MACE-MPA-0 (machine-learned potential) predicts that CdHg$_4$Se$_2$Te$_3$ in R3m has a lowest zone-center optical phonon frequency (negative if imaginary) of 17.42 1/cm. MEAM (force field) gives CoNi$_4$ in I4/m a lowest zone-center optical phonon frequency (negative if imaginary) of 212.0 1/cm. DFT-PBEsol predicts that Co$_3$Ga$_2$Al$_2$ in R$\bar{3}$m has a lowest zone-center optical phonon frequency (negative if imaginary) of 112.4 1/cm. DFT-PBEsol gives YPt2Pd3 in R-3m a lowest zone-center optical phonon frequency (negative if imaginary) of 66.89 1/cm. DFT-PBEsol predicts that WIr$_2$Al$_8$ in Immm has a lowest zone-center optical phonon frequency (negative if imaginary) of 102.3 1/cm. DFT-PBEsol predicts that Mn$_5$Al in Cmmm has a lowest zone-center optical phonon frequency (negative if imaginary) of 178.0 1/cm. PET-MAD-S 1.6 (machine-learned potential) predicts that HfTaSi in P4/nmm has a lowest zone-center optical phonon frequency (negative if imaginary) of 96.09 1/cm. MACE-MPA-0 (machine-learned potential) predicts that Ni$_2$Ge$_3$O$_8$ in C2/m has a lowest zone-center optical phonon frequency (negative if imaginary) of 143.3 1/cm. DFT-PBEsol predicts that SrYAgSSe2 in Cmcm has a lowest zone-center optical phonon frequency (negative if imaginary) of 55.10 1/cm. DFT-PBEsol predicts that VNi$_2$Al$_3$ in P4/mmm has a lowest zone-center optical phonon frequency (negative if imaginary) of 140.4 1/cm. DFT-PBEsol predicts that Ti$_8$Ta in I4/mmm has a lowest zone-center optical phonon frequency (negative if imaginary) of 104.1 1/cm. EAM (force field) predicts that TiFeCuAl in F$\bar{4}$3m has a lowest zone-center optical phonon frequency (negative if imaginary) of 184.1 1/cm. MACE-MPA-0 (machine-learned potential) gives GdAgSi in P$\bar{6}$2m a lowest zone-center optical phonon frequency (negative if imaginary) of 77.94 1/cm. DFT-PBEsol predicts that Ag$_2$GeS$_2$Te in Imm2 has a lowest zone-center optical phonon frequency (negative if imaginary) of 32.62 1/cm. DFT-PBEsol predicts that NbNi$_3$ in R$\bar{3}$m has a lowest zone-center optical phonon frequency (negative if imaginary) of 111.3 1/cm. DFT-PBEsol predicts that CaSe2O5 in C2/c has a lowest zone-center optical phonon frequency (negative if imaginary) of -52.22 1/cm. DFT-PBEsol gives CaPtGe in P-62m a lowest zone-center optical phonon frequency (negative if imaginary) of 67.42 1/cm. DFT-PBEsol gives SrMnIrP$_2$ in I$\bar{4}$m2 a lowest zone-center optical phonon frequency (negative if imaginary) of 102.5 1/cm. DFT-PBEsol predicts that LiTaIrAl in F-43m has a lowest zone-center optical phonon frequency (negative if imaginary) of 171.9 1/cm. PET-OMat-S (machine-learned potential) predicts that Ta2NiAl3 in P63/mmc has a lowest zone-center optical phonon frequency (negative if imaginary) of 101.2 1/cm. DFT-PBEsol predicts that MnCr$_2$TeO$_8$ in Cmmm (remark: not the ground state) has a lowest zone-center optical phonon frequency (negative if imaginary) of 92.00 1/cm. DFT-PBEsol gives Cu$_2$CdSiS$_2$Te$_2$ in Fmm2 a lowest zone-center optical phonon frequency (negative if imaginary) of 40.58 1/cm. DFT-PBEsol predicts that Mg3ZnAl in C2/m has a lowest zone-center optical phonon frequency (negative if imaginary) of 51.62 1/cm. DFT-PBEsol gives Hg3ZnTe4 in I-42m a lowest zone-center optical phonon frequency (negative if imaginary) of 22.92 1/cm.